A neutral Kr interstitial defect in monoclinic Br₂CoH₄O₂ [#12] (27-atom cell) was studied in DFT-LDA, where its cell spin magnetic moment equals 8.999 Bohr magnetons and its maximum site-projected spin moment equals 2.402 Bohr magnetons.
A substitutional Bi impurity at the Sn site in orthorhombic Al₄O₇Sn [#31] (1 in 4) was studied in GGA-PBEsol, where its calculated largest gap near E_F equals 2.214 eV and its calculated HOMO-LUMO energy gap ΔE_HL equals 0.224 eV.